Simulation summary

According to r2SCAN, Na at an interstitial site (Naᵢ) in antiferroelectric lead zirconate (remark: may include the filling of a band) has a voltage for one added Na atom of -1.74 V.
According to r2SCAN, interstitial Na in inverse spinel MgGa2O4 (space group Imma) (remark: may include the filling of a band) has a voltage for one added Na atom of -3.11 V.